Simulation summary

Task: estimate the DFT (LDA) result for As1 Ga1 S1 Se3 (P1).
Answer: cell volume per atom 24 Å³ per atom

Task: estimate the r2SCAN+D4 result for In4AlAs4Sb (R3m) (remark: doubtful: the gap is so narrow that the bands may be inverted).
Answer: effective mass of electrons 0.02 mₑ